First-principles data

Calculations on tetragonal AuPt4Sc5 (space group P4/mmm) with r2SCAN meta-GGA yield a ρλ product along the least favorable axis of 13.3 ×10⁻¹⁶ Ω m².
With r2SCAN meta-GGA, we obtain for monoclinic As3C3Hf2Nb4 (space group C2/c) a ρλ product along the least favorable axis of 30.6 ×10⁻¹⁶ Ω m².
Calculations on La4MgAg5 (space group P4/mmm) with r2SCAN meta-GGA yield a ρλ product along the least favorable axis of 19.2 ×10⁻¹⁶ Ω m².
Calculations on tetragonal ordered PtCd0.5Zn0.5 (space group P4/mmm) with r2SCAN meta-GGA yield a ρλ product along the least favorable axis of 12.8 ×10⁻¹⁶ Ω m².
With r2SCAN meta-GGA, we obtain for orthorhombic Cu3InNi4 (space group Pmma) a ρλ product along the least favorable axis of 14.4 ×10⁻¹⁶ Ω m² and a spin polarization P of the electric current of 16 %.
Calculations on hexagonal La10Sn3Te3 (space group P-62m) with r2SCAN meta-GGA yield a ρλ product along the least favorable axis of 53.3 ×10⁻¹⁶ Ω m² and a spin polarization P of the electric current of 53 %.
Calculations on orthorhombic Ga3PtSr (space group Cmcm) with r2SCAN meta-GGA yield a ρλ product along the least favorable axis of 25.3 ×10⁻¹⁶ Ω m².
Calculations on orthorhombic PtV2 (space group Fmmm) with r2SCAN meta-GGA yield a ρλ product along the least favorable axis of 14.1 ×10⁻¹⁶ Ω m².
Calculations on tetragonal AuCu2GeSe4 (space group I-42m) with r2SCAN meta-GGA yield a ρλ product along the least favorable axis of 26.1 ×10⁻¹⁶ Ω m².
With r2SCAN meta-GGA, we obtain for trigonal As2C2Ti3V (space group P3m1) a ρλ product along the least favorable axis of 17.3 ×10⁻¹⁶ Ω m².
With r2SCAN meta-GGA, we obtain for orthorhombic CaRh6Zn5 (space group Immm) a ρλ product along the least favorable axis of 11.8 ×10⁻¹⁶ Ω m².
With r2SCAN meta-GGA, we obtain for orthorhombic NiTiZr (space group Pnma) a ρλ product along the least favorable axis of 22.1 ×10⁻¹⁶ Ω m².
With r2SCAN meta-GGA, we obtain for rhombohedral CaGa12Pt6 (space group R-3m) a ρλ product along the least favorable axis of 51.1 ×10⁻¹⁶ Ω m².
Calculations on Ti5NbRh2 (space group I4/mmm) with r2SCAN meta-GGA yield a ρλ product along the least favorable axis of 17.3 ×10⁻¹⁶ Ω m².
With r2SCAN meta-GGA, we obtain for monoclinic Ba6Pd2S (space group P21/c) a ρλ product along the least favorable axis of 76.7 ×10⁻¹⁶ Ω m².
With r2SCAN meta-GGA, we obtain for rhombohedral CoLa6PtRh2 (space group R3) a ρλ product along the least favorable axis of 28.1 ×10⁻¹⁶ Ω m².
Calculations on YCu2Ga (space group P63/mmc) with r2SCAN meta-GGA yield a ρλ product along the least favorable axis of 16.5 ×10⁻¹⁶ Ω m².
With r2SCAN meta-GGA, we obtain for tetragonal GeNb2 (space group I4/mmm) a ρλ product along the least favorable axis of 19.2 ×10⁻¹⁶ Ω m².
With r2SCAN meta-GGA, we obtain for Y3Sc7Pt4 (space group C2/m) a ρλ product along the least favorable axis of 35.7 ×10⁻¹⁶ Ω m² and a spin polarization P of the electric current of 6 %.
With r2SCAN meta-GGA, we obtain for monoclinic Hf2S3 (space group Cc) a ρλ product along the least favorable axis of 127 ×10⁻¹⁶ Ω m².
Calculations on orthorhombic Pd3Y4Zn (space group Pmm2) with r2SCAN meta-GGA yield a ρλ product along the least favorable axis of 39.5 ×10⁻¹⁶ Ω m².
With r2SCAN meta-GGA, we obtain for monoclinic GeNSr2Zn (space group P21/m) a ρλ product along the least favorable axis of 180 ×10⁻¹⁶ Ω m² and a spin polarization P of the electric current of -4 %.
Calculations on trigonal Bi2SrZn2 (space group P-3m1) with r²SCAN+rVV10 yield a ρλ product along the least favorable axis of 353 ×10⁻¹⁶ Ω m².
With r2SCAN meta-GGA, we obtain for MgNb3Ir4 (space group P4/mmm) a ρλ product along the least favorable axis of 9.72 ×10⁻¹⁶ Ω m².